Computed values

With r²SCAN, we obtain for BeB2O4 [Cc, No. 9] an α_V/3 at 300 K (r2SCAN, full QHA) of 3.0 10⁻⁶/K and an absolute ratio of negative- to positive-Grüneisen mode contributions to thermal expansion at 300 K, calculated with r²SCAN of 0.00 %.
Calculations on Ca2HfNb4O9 [P4/mmm] with r²SCAN yield a density of 6.20 g cm⁻³, an E_compound − E_competing phases of 138 meV atom⁻¹, an E_coh of 6.72 eV per atom and a N(E_F) of 0.17 per eV per atom.
Calculations on AlFe2Ti5C5 [P4/mmm, No. 123] (double counting: fixed, bands: pbesol, kelvin: 600) with PBEsol+DMFT at 600 K with a fixed double counting yield a magnetic-ion character at the poorer band edge in DMFT, set to 0 if gapless or if a wide band determines the gap of 0.00 %.
Calculations on Fe3N2S [Cmc21, No. 36] with r²SCAN yield a total magnetic moment per atom of 0.00 μB/atom.
With r²SCAN, we obtain for RuNaKO4 [Pnna, No. 52] a highest magnetic moment on any atom of 0.82 Bohr magnetons, a saturation magnetic polarisation J_s of 0.00 T and a ferromagnetic stabilization energy relative to the lowest competing magnetic order of -49 meV per magnetic atom.
With r2SCAN+U, we obtain for MnLaF6 [P-1, No. 2] (remark: the magnetic order is undecided) a highest magnetic moment on any atom of 3.32 Bohr magnetons, a saturation magnetic polarisation J_s of 0.42 T and a ferromagnetic stabilization energy relative to the lowest competing magnetic order of 0.0 meV per magnetic atom.
Calculations on LuLa3O6 [R3, No. 146] with r²SCAN yield a ΔH_f of -3.67 eV per atom.
Calculations on AgNbO3 (silver metaniobate) [Pm-3m, No. 221] with r²SCAN yield a calculated energy band gap of 1.80 eV. When AgNbO3 (phase not stated) is measured, the band gap is 2.7 eV.